| Crystal | Functional | Result |
|---|---|---|
| Mo(CH₃NCH₂)(N(CH₃)₂) on the (110) surface of molybdenum | rev-vdW-DF2 | shortest bond from adsorbate Mo to surface Mo 2.40 Å; shortest bond from adsorbate C to surface Mo 2.37 Å; shortest bond from adsorbate H to surface Mo 2.12 Å; shortest bond from adsorbate N to surface Mo 2.14 Å; C-H bond length within the adsorbate 1.14 Å; longest Mo-N bond length within the adsorbate 2.15 Å |
| MoO2(NH3) adsorbed on Mo/N-terminated β-Mo2N(001) | rev-vdW-DF2 | shortest bond from adsorbate Mo to surface Mo 2.65 Å; shortest bond from adsorbate O to surface Mo 2.00 Å; Mo-N bond length within the adsorbate 2.27 Å; N-H bond length within the adsorbate 1.02 Å; Mo-O bond length within the adsorbate 1.90 Å |